FeSbS in P21/c, (010) surface, ending in SbS over Fe, from the bulk band edges; r²SCAN; ionization potential: 5.1 eV
zincblende InP in No. 216, oxygen-hydrogen pair (O_P–H_i); HSE06; metastable transition level above valence band (+2/+1): 0.85 eV; metastable transition level below conduction band (+2/+1): 0.50 eV
molysite (FeCl3), (10-17) surface plane, Cl-terminated, with Fe beneath; r2SCAN+U+rVV10; moment within spheres of topmost atoms (Fe): 3.85 μB
(11-1)-oriented AgAlSeS surface in No. 9, Ag-terminated, with S beneath, from the bulk band edges; r²SCAN; electron affinity: 3.8 eV